TiVC (space group Cmmm)
functional: AM05
computed E_gap: 0.00 eV